Simulation summary

crystal; space group; system; method; remark; result
Al2O3 on GaN(0001); -; "Ga atom (bonded to 3 N at 1.95 to 1.97 Å and 1 O at 1.96 Å; 5.3 Å from the defect's centre; 0.8 Å into the GaN from the interface at the Ga face (0001) of GaN) at a Ga vacancy (charge 0; spin moment 3 μB; 6.1 Å into the GaN from the interface at the Ga face (0001) of GaN) in a stack"; HSE06 ΔSCF; "atoms' shifts narrowly missed their lab check; one small model of the interface; the glass has partly ordered; the mean of any spin-split line"; Ga 2p core-level shift relative to the same atom in the defect-free structure -0.04 eV
underdense amorphous InGaZnO4 of density 5.24 g/cm³; -; "Ga atom (with a share of the trapped electrons; neighbours O at 1.88, 1.90 and 1.91 Å; nearest metal Ga at 2.56 Å; 1.63 Å from the defect) at an O vacancy with one H 2.8 Å away (charge -1; as H on metal; the missing O was bonded to 2 Ga and 2 Zn; the metals nearest to the vacant site are Ga at 1.5 Å, Ga at 1.6 Å, Zn at 2.5 Å, Zn at 2.8 Å and Ga at 3.6 Å)"; HSE06 ΔSCF on r2SCAN geometries; "not checked against measurements; a learned potential made the glass; metals trap two of the electrons, and in HSE06 such forms are almost never as stable as charge +1; without the cell's charged background, about 0.2 eV higher per unit of positive charge"; Ga 2p core-level shift (CLS) from the mean Ga binding energy in the pristine film -0.39 eV
non-crystalline Ga-Zn oxide of metal composition Ga:Zn = 1:1; -; "Ga atom (with a share of the trapped electrons; neighbours O at 1.82 and 1.89 Å; nearest metal Ga at 2.43 Å; 1.2 Å from the defect) at an O vacancy (charge 0; the missing O was bonded to 2 Ga and 1 Zn; nearest metals Ga at 1.2 Å, Ga at 1.7 Å, Zn at 2.7 Å, Ga at 3.1 Å and Zn at 3.3 Å)"; LAK ΔSCF on r2SCAN geometries; "not checked against measurements; a learned potential made the glass"; Ga 2p core-level shift (CLS) from the mean Ga binding energy in the pristine film 0.18 eV
pseudomorphic Al0.25Ga0.75N on GaN(0001); -; "Ga atom (bonded to 1 H at 1.68 Å and 3 N at 1.91 to 1.93 Å; bonded to the added H; 0.9 Å into the GaN from the interface at the Ga face (0001) of GaN) at an N vacancy with added H (charge 0; 0.9 Å into the GaN from the interface at the Ga face (0001) of GaN) in a stack"; r2SCAN ΔSCF on HSE06 geometries; "atoms' shifts narrowly missed their lab check; one small model of the interface; the alloy is an ordered stand-in"; Ga 2p core-level shift relative to the same atom in the defect-free structure 0.32 eV
GaP; -; Ag_Ga, charge -2, atom: Ga with 4 P at 2.30 to 2.38 Å, 3.8 Å from the defect; PBEsol ΔSCF on r2SCAN geometries; "such values missed their lab check, which had only other elements; one k-point can split like atoms by about 0.3 eV"; Ga 2p BE shift vs. pristine crystal -0.66 eV
amorphous In-Ga oxide (In:Ga = 1:2); -; "Ga atom (neighbours O at 1.81, 1.83, 1.83 and 1.85 Å; nearest metal Ga at 2.99 Å; 2.44 Å from the defect) at interstitial H (charge +1; as a hydroxyl; nearest metals Ga at 2.4 Å, In at 2.6 Å, In at 2.7 Å, In at 3.0 Å and Ga at 3.1 Å)"; LAK ΔSCF on r2SCAN geometries; "not checked against measurements; a learned potential made the glass; without the cell's charged background, about 0.2 eV higher per unit of positive charge"; Ga 2p core-level shift (CLS) from the mean Ga binding energy in the pristine film 0.65 eV
non-crystalline In-Ga oxide of metal composition In:Ga = 1:1; -; "Ga atom (with a share of the trapped electrons; neighbours O at 1.86, 1.87 and 1.91 Å; nearest metal In at 2.60 Å; 4.75 Å from the defect) at interstitial H (charge -1; as a hydroxyl; nearest metals In at 2.4 Å, Ga at 2.6 Å, In at 2.8 Å, Ga at 3.1 Å and Ga at 3.3 Å)"; LAK ΔSCF on r2SCAN geometries; "not checked against measurements; a learned potential made the glass; metals trap two of the electrons, and in HSE06 such forms are almost never as stable as charge +1; without the cell's charged background, about 0.2 eV higher per unit of positive charge"; Ga 2p core-level shift (CLS) from the mean Ga binding energy in the pristine film -0.47 eV
bilayer of a-SiO2 on top of a-InGaZnO4; -; "Ga atom (bonded to 3 O at 1.86 to 1.91 Å and 1 N at 1.87 Å; bonded to the added N; 2.6 Å into the amorphous InGaZnO4 from the interface) at an O vacancy with added N (charge -1; 1.3 Å into the amorphous InGaZnO4 from the interface) in a stack"; r2SCAN ΔSCF on HSE06 geometries; "atoms' shifts narrowly missed their lab check; one small model of the interface"; Ga 2p core-level shift with respect to the mean binding energy in the interior of a-InGaZnO4 without the defect -0.83 eV
amorphous In-Ga-Zn-O (In:Ga:Zn = 3:2:1); -; "Ga atom (neighbours O at 1.85, 1.87, 1.99 and 2.26 Å; H at 1.57 Å; nearest metal Ga at 3.12 Å; 1.57 Å from the defect) at an O vacancy holding one H (charge -1; as H on metal; the missing O was bonded to 1 In, 2 Ga and 1 Zn; nearest metals Ga at 1.8 Å, Ga at 2.2 Å, In at 2.5 Å, Ga at 3.0 Å and Zn at 3.2 Å)"; HSE06 ΔSCF on r2SCAN geometries; "not checked against measurements; a learned potential made the glass; it may ionize in a larger cell; metals trap two of the electrons, and in HSE06 such forms are almost never as stable as charge +1; includes a lasting rearrangement of the glass; without the cell's charged background, about 0.2 eV higher per unit of positive charge"; Ga 2p core-level shift (CLS) from the mean Ga binding energy in the pristine film -0.09 eV
amorphous In-Ga-Zn-O (In:Ga:Zn = 2:3:1); -; "Ga atom (neighbours O at 1.77, 1.83, 1.86 and 1.88 Å; nearest metal Ga at 3.03 Å; 2.3 Å from the defect) at interstitial H (charge +1; as a hydroxyl; nearest metals Ga at 2.3 Å, Zn at 2.5 Å, In at 2.6 Å, Ga at 3.0 Å and In at 3.2 Å)"; HSE06 ΔSCF on r2SCAN geometries; "not checked against measurements; a learned potential made the glass; without the cell's charged background, about 0.2 eV higher per unit of positive charge"; Ga 2p core-level shift (CLS) from the mean Ga binding energy in the pristine film 0.12 eV
non-crystalline Ga-Zn oxide of metal composition Ga:Zn = 2:1; -; "Ga atom (neighbours O at 1.83, 1.85, 1.96 and 1.99 Å; nearest metal Zn at 2.68 Å; 2.74 Å from the defect) at an O vacancy (charge +2; the missing O was bonded to 3 Ga; nearest metals Ga at 2.7 Å, Ga at 2.7 Å, Ga at 3.3 Å, Zn at 3.3 Å and Ga at 3.3 Å)"; LAK ΔSCF on r2SCAN geometries; "not checked against measurements; a learned potential made the glass; without the cell's charged background, about 0.2 eV higher per unit of positive charge"; Ga 2p core-level shift (CLS) from the mean Ga binding energy in the pristine film 0.51 eV
monoclinic Ga2O3; -; (Ca_Ga + Ga_i) complex, charge 0, on the Ga site with 6 O at 1.94 to 2.07 Å, atom: Ga with 4 O at 1.94 to 2.04 Å and 1 Ga at 2.25 Å, part of the defect; r2SCAN ΔSCF; such values missed their lab check, which had only other elements; "Ga 2p core-level binding energy shift relative to the average over Ga sites in the perfect crystal -0.67 eV; initial-state Ga 2p binding-energy shift with respect to the Ga site average in the pristine crystal -0.03 eV; final-state relaxation contribution to the Ga 2p BE shift from the perfect-lattice Ga site average -0.64 eV"
bilayer of a-Al2O3 on top of a-In3GaZn2O8; -; "Ga atom (bonded to 4 O at 1.83 to 1.87 Å; 2.6 Å from the defect's centre; 6.1 Å into the amorphous In3GaZn2O8 from the interface) at an O vacancy (charge 0; 6.8 Å into the amorphous In3GaZn2O8 from the interface) in a stack"; r2SCAN ΔSCF on HSE06 geometries; "atoms' shifts narrowly missed their lab check; one small model of the interface; includes a wider rearrangement of the stack; atoms move off their sites"; Ga 2p core-level shift relative to the same atom in the defect-free structure -0.54 eV
polar-oriented Al0.25Ga0.75N with SiO2 overlayers; -; "Ga atom (bonded to 3 N at 1.92 to 2.01 Å and 1 O at 2.06 Å; 1.6 Å from the defect's centre; 0.7 Å into the Al0.25Ga0.75N from the interface at the metal face (0001) of Al0.25Ga0.75N) at a Ga dangling bond (backed by three N) with added F (charge 0; at the interface at the metal face (0001) of Al0.25Ga0.75N) in a stack"; PBEsol ΔSCF on HSE06 geometries; "atoms' shifts narrowly missed their lab check; one small model of the interface; the passivant doesn't stay bonded at the defect; the defect has rebonded away from its first site"; "Ga 2p core-level shift relative to the same atom in the defect-free structure 0.92 eV; Ga 2p binding-energy shift excluding final-state screening, vs. the same atom with no defect 0.77 eV; Ga 2p chemical shift due to final-state effects, relative to the same atom in the defect-free system 0.15 eV"
amorphous In-Ga-Zn oxide (In:Ga:Zn = 2:1:3); -; "Ga atom (neighbours O at 1.82, 1.83, 1.84 and 1.87 Å; nearest metal Zn at 2.96 Å), defect-free, quenched sample 5"; LAK ΔSCF on r2SCAN geometries; "not checked against measurements; a learned potential made the glass"; Ga 2p core-level shift (CLS) from the mean Ga binding energy in the pristine film -0.04 eV
amorphous Ga-Zn oxide (Ga:Zn = 5:1); -; "Ga atom (neighbours O at 1.82, 1.84, 1.86 and 1.87 Å; nearest metal Zn at 2.76 Å; 3.96 Å from the defect) at an O vacancy (charge +2; the missing O was bonded to 2 Ga and 1 Zn; nearest metals Zn at 2.2 Å, Ga at 2.4 Å, Ga at 2.9 Å, Zn at 3.3 Å and Ga at 3.3 Å)"; HSE06 ΔSCF on r2SCAN geometries; "not checked against measurements; a learned potential made the glass; includes a lasting rearrangement of the glass; without the cell's charged background, about 0.2 eV higher per unit of positive charge"; Ga 2p core-level shift (CLS) from the mean Ga binding energy in the pristine film 0.25 eV
amorphous In-Ga-Zn-O (In:Ga:Zn = 1:2:1); -; "Ga atom (with a share of the trapped electrons; neighbours O at 1.88, 1.92 and 1.98 Å; nearest metal Ga at 2.47 Å; 1.63 Å from the defect) at an O vacancy (charge 0; the missing O was bonded to 1 In and 2 Ga; nearest metals Ga at 1.6 Å, Ga at 1.6 Å, In at 2.9 Å, Ga at 3.1 Å and Zn at 3.1 Å)"; LAK ΔSCF on r2SCAN geometries; "not checked against measurements; a learned potential made the glass"; Ga 2p core-level shift (CLS) from the mean Ga binding energy in the pristine film -0.44 eV
alpha-Al2O3; R-3c; Cl on O's site next to Ga on Al's site, charge +1, atom: Ga with 5 O at 1.82 to 2.16 Å and 1 Cl at 2.30 Å, part of the defect; r2SCAN ΔSCF; such values missed their lab check, which had only other elements; "Ga 2p core-level binding energy shift relative to substitutional Ga on the Al site in charge state 0 0.73 eV; initial-state contribution to the Ga 2p core-level shift relative to substitutional Ga on the Al site in charge state 0 0.86 eV; final-state relaxation contribution to the Ga 2p BE shift (reference: Ga on the Al sublattice at charge 0) -0.13 eV"
amorphous In-Ga-Zn-O (In:Ga:Zn = 1:3:2); -; "Ga atom (with a share of the trapped electrons; neighbours O at 1.87, 1.88 and 1.92 Å; nearest metal Ga at 2.39 Å; 1.69 Å from the defect) at an O vacancy (charge 0; the missing O was bonded to 2 Ga and 1 Zn; nearest metals Ga at 1.7 Å, Ga at 1.7 Å, Zn at 2.8 Å, Ga at 3.2 Å and Ga at 3.3 Å)"; HSE06 ΔSCF on r2SCAN geometries; "not checked against measurements; a learned potential made the glass"; Ga 2p core-level shift (CLS) from the mean Ga binding energy in the pristine film -0.21 eV
Al2O3/Al0.25Ga0.75N(0001); -; "Ga atom (bonded to 1 H at 1.66 Å, 3 N at 1.97 to 2.04 Å and 1 O at 2.01 Å; bonded to the added H; 0.8 Å into the Al0.25Ga0.75N from the interface at the Ga face (0001) of Al0.25Ga0.75N) at interstitial H (charge -1; 0.3 Å into the amorphous Al2O3 from the interface at the Ga face (0001) of Al0.25Ga0.75N) in a stack"; r2SCAN ΔSCF on HSE06 geometries; "atoms' shifts narrowly missed their lab check; one small model of the interface; the glass has partly ordered"; Ga 2p core-level shift (CLS) from the mean binding energy inside the Al0.25Ga0.75N in the absence of the defect -0.39 eV
non-crystalline In-Ga oxide of metal composition In:Ga = 2:1; -; "Ga atom (with a share of the trapped electrons; neighbours O at 1.86, 1.87 and 1.99 Å; nearest metal In at 2.64 Å; 4.09 Å from the defect) at interstitial H (charge -1; as a hydroxyl; nearest metals In at 2.5 Å, Ga at 2.6 Å, In at 2.6 Å, In at 2.7 Å and In at 3.3 Å)"; r2SCAN ΔSCF; "not checked against measurements; a learned potential made the glass; metals trap two of the electrons, and in HSE06 such forms are almost never as stable as charge +1; without the cell's charged background, about 0.2 eV higher per unit of positive charge"; Ga 2p core-level shift (CLS) from the mean Ga binding energy in the pristine film -0.87 eV
Al2O3/In0.5Ga0.5As(001) stack (cation-terminated substrate); -; "Ga atom (bonded to 1 O at 1.84 Å, 1 F at 1.87 Å and 2 As at 2.45 to 2.54 Å; bonded to the added F; 0.6 Å into the In0.5Ga0.5As from the interface) at a Ga dangling bond (backed by two As and one O) with added F (charge 0; at the interface) in a stack"; r2SCAN ΔSCF on HSE06 geometries; "atoms' shifts narrowly missed their lab check; one small model of the interface; the alloy is an ordered stand-in"; Ga 2p core-level shift relative to the same atom in the defect-free structure 0.43 eV
non-crystalline Ga-Zn oxide of metal composition Ga:Zn = 1:2; -; "Ga atom (with a share of the trapped electrons; neighbours O at 1.88, 1.95 and 1.97 Å; nearest metal Zn at 2.40 Å; 5.83 Å from the defect) at interstitial H (charge -1; as a hydroxyl; nearest metals Zn at 2.2 Å, Zn at 2.4 Å, Zn at 2.5 Å, Zn at 2.6 Å and Zn at 2.7 Å)"; LAK ΔSCF on r2SCAN geometries; "not checked against measurements; a learned potential made the glass; metals trap two of the electrons, and in HSE06 such forms are almost never as stable as charge +1; includes a lasting rearrangement of the glass; without the cell's charged background, about 0.2 eV higher per unit of positive charge"; Ga 2p core-level shift (CLS) from the mean Ga binding energy in the pristine film -0.54 eV
non-crystalline In-Ga oxide of metal composition In:Ga = 1:5; -; "Ga atom (neighbours O at 1.76, 1.83 and 1.92 Å; H at 1.67 Å; nearest metal Ga at 3.07 Å; 1.67 Å from the defect) at an O vacancy holding one H (charge +1; as H on metal; the missing O was bonded to 1 In and 2 Ga; nearest metals Ga at 1.6 Å, Ga at 2.0 Å, In at 2.5 Å, Ga at 3.3 Å and Ga at 3.6 Å)"; LAK ΔSCF on r2SCAN geometries; "not checked against measurements; a learned potential made the glass; without the cell's charged background, about 0.2 eV higher per unit of positive charge"; Ga 2p core-level shift (CLS) from the mean Ga binding energy in the pristine film -0.12 eV